{"compound": "Al2PAs", "space_group": "P-4m2", "method": "PBEsol", "elastic constant C33 [GPa]": 117.3, "elastic constant C44 [GPa]": 55.13, "Poisson's ratio (Hill average)": 0.273, "Vickers hardness (empirical estimate) [GPa]": 6.426, "longitudinal speed of sound in a polycrystal [km/s]": 6.657, "transverse speed of sound in a polycrystal [km/s]": 3.723}
{"compound": "SiO₂", "space_group": "#155", "experiment": "SiO2 (amorphous, fused quartz): Debye temperature = 496 K (from elastic constants, ultrasonic); SiO2 (amorphous, vitreous silica): transverse speed of sound = 3750 m/s (ultrasonics); SiO2 (amorphous, vitreous): Poisson's ratio = 0.17 (298 K); SiO2 (quartz, P3121): longitudinal speed of sound = 6.05 km/s (isotropic average)", "method": "PBE", "elastic constant C33 [GPa]": 227.7, "elastic constant C44 [GPa]": 41.21, "Poisson's ratio (Hill average)": 0.316, "longitudinal speed of sound in a polycrystal [km/s]": 7.072, "transverse speed of sound in a polycrystal [km/s]": 3.669, "elastic Debye temperature [K]": 481.2}
{"compound": "ordered CuCd₀.₅Zn₀.₅O₂", "space_group": "#123", "method": "PBEsol", "elastic constant C33 [GPa]": 216.6, "elastic constant C44 [GPa]": 49.08, "Poisson's ratio (Hill average)": 0.390, "longitudinal speed of sound in a polycrystal [km/s]": 5.589, "transverse speed of sound in a polycrystal [km/s]": 2.370, "elastic Debye temperature [K]": 365.9}
{"compound": "B₂NAs", "space_group": "#156", "system": "in the B₂NP lattice", "method": "PBEsol", "elastic constant C33 [GPa]": 764.5, "elastic constant C44 [GPa]": 135.8}
{"compound": "Ca2TiRuO6", "space_group": "P4/mmm", "method": "LDA", "elastic constant C33 [GPa]": 442.6, "elastic constant C44 [GPa]": 66.78, "Poisson's ratio (Hill average)": 0.308, "longitudinal speed of sound in a polycrystal [km/s]": 8.351, "transverse speed of sound in a polycrystal [km/s]": 4.399, "elastic Debye temperature [K]": 658.1}
{"compound": "MgHfO₃", "space_group": "#155", "method": "PBE", "elastic constant C33 [GPa]": 237.6, "elastic constant C44 [GPa]": 68.45, "Poisson's ratio (Hill average)": 0.292, "longitudinal speed of sound in a polycrystal [km/s]": 5.878, "transverse speed of sound in a polycrystal [km/s]": 3.183, "elastic Debye temperature [K]": 463.7}
{"compound": "PbSiC₂", "space_group": "#156", "method": "PBEsol", "elastic constant C33 [GPa]": 346.4, "elastic constant C44 [GPa]": 73.25, "Poisson's ratio (Hill average)": 0.235, "longitudinal speed of sound in a polycrystal [km/s]": 5.912, "transverse speed of sound in a polycrystal [km/s]": 3.478, "elastic Debye temperature [K]": 476.1}
{"compound": "Sc₃AlO₆", "space_group": "#146", "method": "RPBE", "elastic constant C33 [GPa]": 246.9, "elastic constant C44 [GPa]": 83.30, "Poisson's ratio (Hill average)": 0.287, "longitudinal speed of sound in a polycrystal [km/s]": 8.595, "transverse speed of sound in a polycrystal [km/s]": 4.700, "elastic Debye temperature [K]": 696.0}